Formula	Space group	Case	Functional	Tuned share of exact exchange at short range [%]	Spread of the Wannier function that it's tuned on [Å²]
Ag2CuNbTe4	P-42m	-	an optimally tuned hybrid (PBE-based)	23.7	3.31
Zn2Si2As3P	C2	-	an optimally tuned hybrid (PBE-based)	26.0	3.32
1T-zirconium diselenide	P-3m1	-	an optimally tuned hybrid (PBE-based)	27.3	2.77
layered perovskite calcium pyroniobate	P2_1	-	an optimally tuned hybrid (PBE-based)	25.4	1.17
silver orthophosphate (Ag3PO4)	P-3m1	permittivity: HSE06	an optimally tuned hybrid (PBE-based, from HSE06's permittivity)	37.0	1.03
OsSbTe	P2_1/c	-	an optimally tuned hybrid (PBE-based)	4.6	2.69
NaAg4F5	I4/m	-	an optimally tuned hybrid (PBE-based)	39.9	0.71